Calculated properties

| formula | symmetry | system | functional | result |
|---|---|---|---|---|
| GeBr2 | No. 166 | - | r2SCAN+D4 | calculated least direct gap 2.52 eV |
| Hg2GeTe4 | No. 82 | - | r2SCAN+rVV10 | formation energy -0.13 eV per atom |
| AlSi2C4P | No. 121 | - | DD-r2SCANH | calculated band gap 2.56 eV |
| Li2PdH3 | No. 12 | spin-orbit: if heavy | linear response in r2SCAN | electron-phonon coupling λ 0.29 |